According to DFT (r2SCAN), Ag3Mg2 in C2/m, monoclinic has a density of electronic states at ε_F of 0.26 per eV per atom.

According to DFT (r2SCAN), MoTaW2 in Imm2, orthorhombic has a density of electronic states at ε_F of 0.37 per eV per atom.

According to r2SCAN+rVV10, PdSbSe4 in C2/m, monoclinic has a density of electronic states at ε_F of 0.64 per eV per atom.

According to DFT (r2SCAN), AuGe3Pd4Y2 in P-4m2, tetragonal has a density of electronic states at ε_F of 0.63 per eV per atom.

At the r2SCAN+rVV10 level, Sr4Pd2Bi5 in P2/m shows a density of electronic states at ε_F of 0.39 per eV per atom.

According to DFT (r2SCAN), Ca13Ir2 in P-1, triclinic has a density of electronic states at ε_F of 0.77 per eV per atom.

According to r2SCAN+rVV10, AgCl6Na2Sn in R3, rhombohedral has a density of electronic states at ε_F of 0.29 per eV per atom.

At the DFT (r2SCAN) level, As2PdRuSr in I-4m2, tetragonal shows a density of electronic states at ε_F of 0.69 per eV per atom.